{"compound": "ordered Zr0.25Ti0.75Zn", "space_group": "P4/mmm", "method": "r2SCAN meta-GGA", "absolute value of eQV_zz/h at the zinc nucleus [MHz]": 1.10, "highest nuclear quadrupole resonance frequency of zinc [MHz]": 0.326}
{"compound": "RbNa2SbF6", "space_group": "R3", "method": "r2SCAN shifted to the HSE06 gap", "direct absorption onset at α = 1 μm⁻¹ [eV]": 6.03, "computed onset energy in excess of the band gap Eg [eV]": 0.07, "direct absorption onset at α = 10 μm⁻¹ [eV]": 6.18, "linear absorption coefficient (direct transitions, 589 nm) [per μm]": 0.00, "limiting efficiency of a 0.5-micrometre-thick solar cell based on the direct absorption spectrum [%]": 0.0}
{"compound": "C11H8Br3O7Re", "space_group": "P-1", "method": "r2SCAN+rVV10", "hole mass mh at 15 degrees from [110] [m_e]": 2.4, "hole effective mass at 17° from the c* axis [m_e]": 6.1, "hole mass mh at 19 degrees from [1−1−1] [m_e]": 16}
{"compound": "Mg4Ni", "space_group": "I4/m", "method": "r2SCAN meta-GGA", "3d-projected electron count per Ni site in the occupied bands": 9.2, "centroid of the occupied Ni 3d PDOS (EF = 0) [eV]": -1.64}